Simulation summary

* MgCdZnSe3 [P63mc], (10-10) surface, 7.2 Å film: HISS calculated smallest direct gap 3.024 eV
* Ni2AgSn4 [R-3m]: PET-OMat-S (machine-learned potential) (remark: without LO-TO splitting) highest zone-center phonon 184 cm⁻¹
* Zr3W3Al2C4 [P3m1], neutral vacancy on the aluminum sublattice (V(Al)) (next to 6 Al, 3 W and 3 Zr), supercell of 48 atoms: HISS density of states within about 0.4 eV of the Fermi level 0.382 states/eV per atom
* LaScPt2Zn(100) surface [I-4m2], 6.1-Å-thick slab: HSE06 hybrid DFT density of states within about 0.2 eV of the Fermi level 0.446 states/eV per atom
* GaAl2AsSb2 [Cm]: HSE06 hybrid DFT calculated widest gap near the Fermi level 1.413 eV, calculated gap between filled and empty levels 1.413 eV
* In3GaSe3S, sheet: r2SCAN meta-GGA (remark: doubtful) electron affinity 4.2 eV
* CaMgScIn [F-43m]: r2SCAN+SOC density of states within about 0.4 eV of the Fermi level 0.613 states/eV per atom
* zincblende cadmium sulphide [F-43m], vanadium atom occupying a cadmium lattice site, sublattice concentration 1/16: PBEsol+DMFT largest lasting moment of a d shell in the paramagnet 2.858 μB, largest instantaneous moment of a d shell 2.983 μB
* MnCoPtAl [F-43m], neutral aluminum-on-manganese antisite defect (Al(Mn)), 32-atom cell, μ_i = μ_i(pure element): SevenNet-0 (machine-learned potential) formation energy -0.9 eV
* CaPS3 [R-3], freestanding sheet, 3-layer slab: r2SCAN+D3(BJ) electron affinity 3.9 eV
* WIr5Al4 [P4/mmm]: r2SCAN+D3(BJ)+SOC (remark: doubtful: it includes the strain energy of another functional's geometry) formation energy -0.9 eV per atom
* SrAu3Sn3 [Pmmn]: DFT (PBEsol) (remark: without LO-TO splitting) highest zone-center phonon 146 cm⁻¹